DFT results

Crystal	System	Theory	Remark	Binding energy before reaction (negative if bound) [eV]	Energy change on going from the separated reactants to the product [eV]	Energy of the product at the best site found, relative to the separated reactants [eV]
bare monoclinic ZrO2(-111)	reaction HfCl4 → HfCl3* + Cl* (dissociative adsorption), 1.33 nm² cell	HSE06-D3(BJ)//r2SCAN+rVV10	not checked against measurements	-3.71	-3.42	-3.71